DFT results

formula, symmetry, method, result
Sc2Pt2GeSi3, Cm, r²SCAN, nearest neighbours (Ge–Si) 2.45 Å; nearest neighbours (Pt–Si) 2.46 Å; nearest neighbours (Sc–Si) 2.73 Å
lanthanum rhodium carbide La3RhC4, C2/m, r²SCAN, nearest neighbours (C–C) 1.32 Å; nearest neighbours (Rh–C) 1.98 Å; nearest neighbours (La–C) 2.59 Å
silver vanadium fluoride Ag2VF6, P2_1/c, r2SCAN+U, nearest neighbours (V–F) 1.80 Å; nearest neighbours (Ag–F) 2.43 Å
La8Sb3PTe4, R-3m, r2SCAN+rVV10, nearest neighbours (La–P) 3.05 Å; nearest neighbours (La–Sb) 3.19 Å; nearest neighbours (La–Te) 3.26 Å
intermetallic ScHfCoNi, F-43m, r²SCAN, nearest neighbours (Hf–Co) 2.74 Å; nearest neighbours (Sc–Co) 2.74 Å; nearest neighbours (Sc–Ni) 2.74 Å
cesium promethium bismuth sulfide Cs4Pm3BiS8, R-3m, r2SCAN+rVV10, nearest neighbours (Pm–S) 2.84 Å; nearest neighbours (Bi–S) 2.85 Å; nearest neighbours (Cs–S) 3.47 Å
intermetallic Ir3Zn, Imm2, r²SCAN, nearest neighbours (Ir–Zn) 2.63 Å; nearest neighbours (Ir–Ir) 2.66 Å
titanium niobium indium carbide Ti4Nb2In2C, I4/mmm, r²SCAN, nearest neighbours (Nb–C) 2.15 Å; nearest neighbours (Ti–C) 2.16 Å; nearest neighbours (Ti–In) 2.93 Å
C12H14O4S3, P-1, r2SCAN+rVV10, nearest neighbours (C–H) 1.08 Å; nearest neighbours (C–C) 1.38 Å; nearest neighbours (O–S) 1.44 Å; nearest neighbours (C–S) 1.73 Å
intermetallic CaLa6Mg5, Cmmm, r²SCAN, nearest neighbours (La–Mg) 3.40 Å; nearest neighbours (Ca–La) 3.56 Å
C16H10Cl4O6Zn, P-1, r2SCAN+rVV10, nearest neighbours (H–C) 1.08 Å; nearest neighbours (C–O) 1.26 Å; nearest neighbours (C–C) 1.38 Å; nearest neighbours (C–Cl) 1.72 Å; nearest neighbours (Zn–O) 1.93 Å
K2Al2O(OH)6, Aea2, r²SCAN, nearest neighbours (O–H) 0.97 Å; nearest neighbours (Al–O) 1.72 Å; nearest neighbours (K–O) 2.72 Å
lutetium ruthenium oxide LuRuO4, P2_1/c, r²SCAN, nearest neighbours (Ru–O) 1.88 Å; nearest neighbours (Lu–O) 2.16 Å
intermetallic BaRh2Sn2, I4/mmm, r²SCAN, nearest neighbours (Rh–Sn) 2.61 Å; nearest neighbours (Ba–Sn) 3.59 Å
hafnium gallium arsenide Hf6Ga2As, P-62m, r²SCAN, nearest neighbours (Hf–As) 2.68 Å; nearest neighbours (Hf–Ga) 2.78 Å
intermetallic Ru2HfIn, P4/mmm, r²SCAN, nearest neighbours (Ru–Hf) 2.77 Å; nearest neighbours (Ru–In) 2.80 Å
magnesium manganese boride Mg4MnB10, P6/mmm, r²SCAN, nearest neighbours (B–B) 1.76 Å; nearest neighbours (Mn–B) 2.34 Å; nearest neighbours (Mg–B) 2.47 Å
C15H13N3O4, P2_1, r2SCAN+rVV10, nearest neighbours (H–N) 1.03 Å; nearest neighbours (C–H) 1.08 Å; nearest neighbours (O–N) 1.22 Å; nearest neighbours (C–O) 1.23 Å; nearest neighbours (C–N) 1.28 Å; nearest neighbours (C–C) 1.38 Å
intermetallic ScHf2Rh2, Cmcm, r²SCAN, nearest neighbours (Hf–Rh) 2.73 Å; nearest neighbours (Sc–Rh) 2.84 Å
intermetallic YSc2Pt, Cmcm, r²SCAN, nearest neighbours (Sc–Pt) 2.73 Å; nearest neighbours (Y–Pt) 2.87 Å
BaSCl, Immm, r2SCAN+rVV10, nearest neighbours (S–S) 2.13 Å; nearest neighbours (Ba–Cl) 3.12 Å
K2CeBr4Cl2, C2/m, r2SCAN+rVV10, nearest neighbours (Ce–Cl) 2.61 Å; nearest neighbours (Ce–Br) 2.78 Å; nearest neighbours (K–Cl) 3.11 Å
SrAg2Zn2, I4/mmm, r²SCAN, nearest neighbours (Zn–Zn) 2.51 Å; nearest neighbours (Ag–Zn) 2.64 Å; nearest neighbours (Sr–Ag) 3.40 Å
Ti6CP2, C2/m, r²SCAN, nearest neighbours (Ti–C) 2.10 Å; nearest neighbours (Ti–P) 2.49 Å